Calculated properties

Ti2CAs [No. 194], (10-12) face; r2SCAN; WF: 3.37 eV
monoclinic Cu2SiS3; HSE06, without spin-orbit coupling; calculated energy gap of the photodiode's absorbing layer: 2.52 eV
PmCu3 [No. 194]; isotropic Eliashberg theory in r2SCAN; superconducting transition temperature from isotropic Eliashberg theory: 1.6 K
MoTeS [No. 164]; AMSET without the carriers' screening of phonons (r2SCAN's bands fitted to HSE06's, with spin-orbit coupling); electron drift mobility μ computed using AMSET at a carrier density of 10¹⁹ cm⁻³ and 900 K: 21 cm²/(V s)
wurtzite cadmium monoxide; Boltzmann equation in the hybrid HSE06; off-diagonal share of the lattice thermal conductivity at 300 K in an HSE06 BTE calculation: 0.38 %; ratio of maximum to minimum directional lattice thermal conductivity at 300 K from the Boltzmann transport equation with HSE06: 1.30; LTC in the most thermally resistive direction at 300 K from the phonon Boltzmann equation at the HSE06 level: 18.86 W/(m K); mean relative phonon linewidth at 300 K (BTE, HSE06): 1.07 %; Tr(κ_ph)/3 at 300 K at the HSE06 level: 20.7 W/(m K)
D019 WIr3, (10-10) face; r2SCAN; WF: 5.18 eV
LuWO4 [No. 2]; r2SCAN+U; optical permittivity ε_opt: 5.67
Ge3Te4 [No. 65]; r2SCAN; net magnetization: 0.00 Bohr magnetons per atom